[PBEsol on r2SCAN geometries] single Sb impurity atom in amorphous BN with sp² bonding, q = +3 e, Fermi level in mid-gap, arithmetic mean over the global-minimum sites of the cells (remark: not checked against measurements; the glass is a bond-switching model; the glass settled further in some cells): solution energy with respect to elemental bulk Sb = 3.68 eV, insertion energy relative to an isolated Sb atom = 0.58 eV
[r²SCAN] indium gallium oxide (amorphous, 1 In per 5 Ga), In atom (bonded to 6 O; 3.24 Å from the defect) at an O vacancy holding two H (charge +2; as one H on metal and a hydroxyl; the missing O was bonded to 3 Ga; nearest metals Ga at 1.8 Å, Ga at 2.1 Å, Ga at 2.1 Å, Ga at 3.1 Å and Ga at 3.6 Å) (remark: not checked against measurements; a learned potential made the glass; without the cell's charged background, about 0.2 eV higher per unit of positive charge; with the core hole its sign may differ): initial-state In 1s core-level binding energy shift relative to the In average in the defect-free film = 0.26 eV, initial-state In 1s core-level shift (CLS) from the same atom's binding energy in the pristine structure = 0.36 eV
[HSE] rutile stannic oxide (space group P42/mnm), substitutional S on the O site (S_O), total magnetization (μB): 1 for q = +5, 0 for q = +4 (remark: one charge is never the lowest (negative U); the same atoms are lower as another defect; it has rearranged away from the named sites; an unsure charge correction; such values missed their lab check): emission FWHM at 0 K for electron capture in charge state +5 = 0.43 eV
[LAK on r2SCAN geometries] gallium zinc oxide (amorphous, 1 Ga per 1 Zn), Zn atom (neighbours O at 1.92, 1.98, 1.99 and 1.99 Å; nearest metal Zn at 2.97 Å; 4.12 Å from the defect) at an O vacancy holding one H (charge 0; as H on metal; the missing O was bonded to 2 Ga and 1 Zn; nearest metals Ga at 1.9 Å, Ga at 2.0 Å, Zn at 3.4 Å, Ga at 3.7 Å and Ga at 3.7 Å) (remark: not checked against measurements; a learned potential made the glass; the isotropic part lacks core polarization; this form is never the stable one in HSE06): zinc-67 isotropic hyperfine constant = 8.1 MHz, smallest-magnitude ⁶⁷Zn A-tensor principal component = 7.8 MHz, intermediate-magnitude principal component of the zinc-67 hyperfine interaction = 8.0 MHz, ⁶⁷Zn HFC tensor principal value of greatest magnitude = 8.6 MHz